Calculated properties

single Ru adatom on a single pseudomorphic layer of Zn on Cu(100); transition-state theory on r2SCAN+rVV10 (remark: not checked against measurements; the adatom is metastable, as it's lower once it enters or rearranges the surface; the adatom is partly embedded, or the surface buckles under it; functionals disagree on its spin; the added element's arrangement is assumed; the prefactor is assumed, and may be tenfold off); Γ_ex per path for adatom exchange with a surface atom at 25 °C 110 s⁻¹; Γ_ex per path for adatom exchange with a surface atom at 100 °C 21000 s⁻¹; Γ_ex per path for adatom exchange with a surface atom at 250 °C 8.3e+06 s⁻¹; Γ_ex per path for adatom exchange with a surface atom at 400 °C 2.5e+08 s⁻¹